{"formula": "CsIn(HPO₄)₂", "sg": "P1̄, #2", "xc": "r2SCAN", "cesium 5p occupation number per atom": 6.0, "centroid of the occupied Cs 5p PDOS (E_VBM = 0) [eV]": -5.92, "indium 5s occupation number per atom": 0.5, "centroid of the occupied In 5s PDOS (E_VBM = 0) [eV]": -6.27, "indium 5p occupation number per atom": 0.8, "centroid of the occupied In 5p PDOS (E_VBM = 0) [eV]": -4.60}
{"formula": "Ra₂AcSbO₆", "sg": "R3̄, #148", "xc": "r2SCAN", "actinium 6d occupation number per atom": 1.4, "centroid of the occupied Ac 6d PDOS (E_VBM = 0) [eV]": -2.43, "actinium 5f occupation number per atom": 0.6, "centroid of the occupied Ac 5f PDOS (E_VBM = 0) [eV]": -1.74, "antimony 5s occupation number per atom": 0.7, "centroid of the occupied Sb 5s PDOS (E_VBM = 0) [eV]": -6.68}